Simulation summary

Q: What does PBEsol+D3(BJ) give for InTe in P6_3/mmc, hexagonal ((0001) biaxial strain, ε = -3.6%)?
A: The lowest zone-center optical phonon frequency (negative if imaginary) is 21.87 cm^-1.

Q: What does PET-OMat-S (machine-learned potential) give for Co4Ge7Si in C2, monoclinic (remark: without LO-TO splitting)?
A: The highest optical phonon frequency at Γ is 290 cm^-1.